Calculations on the (V_O–F_O) defect complex in monoclinic HfO2 in P21/c (4-fold Hf-coordinated O site (mean distance 2.20 Å) and 3-fold Hf-coordinated O site (mean distance 2.08 Å), total magnetic moment 0 μB for q = +1 and 1 μB for q = 0) with DD-r2SCAN (remark: the host also self-traps holes; such values missed their lab check) yield a FWHM at 0 K of the luminescence from hole capture by a centre of charge 0 of 0.48 eV.